Calculated properties

Task: estimate the r2SCAN+U result for BaGdFe₄O₇ (P2₁, monoclinic).
Answer: formation energy per atom -2.20 eV atom⁻¹

Task: estimate the Boltzmann equation in r2SCAN result for ZnGaAsS (R3m).
Answer: off-diagonal share of the lattice thermal conductivity at 300 K from r2SCAN Boltzmann transport 0.54 %, ratio of maximum to minimum directional lattice thermal conductivity at 300 K from the Boltzmann transport equation with the r2SCAN functional 1.02, minimum principal component of κ_ph(300 K) from the BTE at the r²SCAN level 19.94 W/mK, mean relative phonon linewidth at 300 K (BTE, r2SCAN) 1.42 % and orientation-averaged phonon thermal conductivity at 300 K from r²SCAN Boltzmann transport calculations 20.26 W/mK

Q: What does r2SCAN with the coupling to phonons give for Hf2AlSi (Amm2)?
A: The linear specific heat coefficient at the r2SCAN level is 5.67 mJ/(mol K²).

Task: estimate the r2SCAN, from the Fermi surface result for thiospinel CuIr₂S₄ (Fd3̄m, cubic).
Answer: mean plasma frequency 2.28 eV

Task: estimate the r2SCAN with the coupling to phonons result for Hf₄GaC₂ (P6₃/mmc, hexagonal).
Answer: linear specific heat coefficient at the r2SCAN level 6.42 mJ/(mol K²)

Task: estimate the DFT (r2SCAN) result for the (101) facet of Mo₂B₃ (Cmcm, orthorhombic).
Answer: surface energy σ 1.86 J/m^2

Q: What does DFT (r2SCAN) give for the (011̄1) facet of TiCrAs₂ (P3̄m1, trigonal)?
A: The electron work function is 4.11 eV.

Task: estimate the Meep, on r2SCAN with the gap of HSE06 result for Ca₃Ga₂O₆ (I4/mmm, tetragonal).
Answer: wire-grid polarization extinction ratio (PER) at 193 nm 6.6 dB and WGP transmittance T at λ = 193 nm 66 %

Task: estimate the an independent-particle absorption spectrum (r2SCAN, shifted to HSE06's gap) result for LiCdBO₃ (P1̄, triclinic) (gap: HSE06, wavelength: 589, thickness: 500).
Answer: theoretical absorption onset offset E_onset − E_g 0.82 eV, n(589 nm) 1.75 and birefringence Δn at 589 nm 0.080

Task: estimate the DFT (r2SCAN) result for the (011̄8) facet of Hf₃Co₈Cu (R3m, rhombohedral).
Answer: surface energy σ 2.48 J/m^2

Task: estimate the Boltzmann equation in r2SCAN+U result for double perovskite Mn₂FeSbO₆.
Answer: fraction of the lattice thermal conductivity from wave-like tunneling at 300 K in r2SCAN with a Hubbard U correction 19.34 % and mean fractional phonon linewidth ⟨Γ/ω⟩ at T = 300 K from r²SCAN+U 3.2 %

Task: estimate the DFT (r2SCAN) result for MnPd₁₉ (P4/mmm, tetragonal).
Answer: highest magnetic moment on any atom 4.18 Bohr magnetons, volume magnetization μ_0M 0.45 T, abs((N_↑ − N_↓)/(N_↑ + N_↓)) at E_F 69 % and energy by which FM order is favored over the best competing order 58 meV per magnetic atom